Formula	Space group	Case	Method	Remark	m_e* [m_e]
HfAl₂CdO₆	P3̄m1, no. 164	-	PBE	-	0.33
GaBAs₂	P4̄m2, no. 115	-	r2SCAN	-	0.25
MgGeSn2O6	R3	-	PBE	-	0.81
Cs₃P₂Br₄Cl₅	P1, no. 1	-	r2SCAN	doubtful	0.61
ZnMg₃Se₄	P4̄3m, no. 215	-	PBE	-	0.17
InAlSc₃N₅	Cm, no. 8	-	PBEsol	-	0.49
GeBiSbSe₄	R3m, no. 160	-	rev-vdW-DF2	doubtful	0.18
La3YZr4O14	R-3m	-	PBE	-	0.86
Ti₂HfSrBa₂O₉	Cmmm, no. 65	-	PBE+U	-	0.71
MoWS4	Cm	sheet, 1 layer	LDA	doubtful	0.44
Na₂Rb₃CsO₆	Pmm2, no. 25	-	PBEsol	-	1.56
Sb4Se3SI4	Pm	-	PBE+D3(BJ)	-	0.32